Simulation summary

At the ωB97X-D3(BJ) level, gaseous SrI⁺ (singlet, cation of: strontium monoiodide) shows a Hirshfeld charge on the Sr atom of 1.25 e and a Hirshfeld charge on the I atom of -0.25 e.